Computed values

monoclinic HfO2(-111) fluorinated to 18.3 F atoms/nm², surface Hf atom (bonded to 4 F and 4 O; 2.2 Å below the adsorbate-free surface's top heavy atom) beside intact adsorbed hexafluoroacetylacetone (enol), adsorbate coverage of 0.76 per nm² / PBEsol ΔSCF on r2SCAN+rVV10 geometries (remark: its lab check passed, but had no case like this; the surface is metastable, as it has a lower form; a bond of the surface opens; less sure for a transition metal in a compound) / Hf 4f7/2 binding energy shift relative to the substrate peak 1.05 eV
amorphous SiO2 surface with OH at an areal density of 4.1 nm⁻², Hf atom (in a molecule with no bond to the surface; bonded to 12 C) of intact adsorbed HfCp2Me2, adsorbate coverage of 0.69 per nm² / r2SCAN ΔSCF on r2SCAN+rVV10 geometries (remark: not checked against measurements; one small patch, and a learned potential made the glass; the surface is metastable, as it has a lower form; less sure for a transition metal in a compound) / core-level Hf 4f7/2 binding-energy shift (relative to Hf bonded to 12 C in gaseous HfCp2Me2) -0.17 eV / initial-state part of the Hf 4f7/2 shift (relative to Hf bonded to 12 C in gaseous HfCp2Me2) 0.45 eV / final-state (screening) part of the Hf 4f7/2 shift (relative to Hf bonded to 12 C in gaseous HfCp2Me2) -0.62 eV